Computed values

compound  method  result
Ge0.875Sn0.125/Si0.4375Ge0.46875Sn0.09375 on Ge0.9Sn0.1(001)  HSE06 with spin–orbit coupling  conduction band offset (second layer relative to the first layer) 0.00250 eV; valence band offset (first layer relative to the second layer) 0.309 eV; calculated band gap Eg of the first layer 0.280 eV; calculated band gap Eg of the second layer 0.592 eV
Fm-3m BaO(100) on Fd-3m Si(100), fit 2  r2SCAN+rVV10 with HSE06 band edges  valence band offset (film relative to the substrate) -1.40 eV; conduction band offset (film relative to the substrate) 0.712 eV